The reaction Si-CH3 + HBr → Si-Br + CH4 of one molecule with one Si-CH3 bond in organosilicate glass (SiCOH) with CH3/Si = 1 (Si₂₂C₂₂O₃₃H₆₆ model) (at one 1.85 Å bond picked for a low product, with the attacked Si bonded to 2 O and 2 C, and the leaving C to 3 H and 1 Si at angles of 111°, 111° and 112° to the bond, in the product) was studied in r2SCAN+rVV10 (remark: the glass is a bond-switching model), where its interatomic distance from the attacked Si center to the Br of the reacting molecule equals 2.24 angstrom.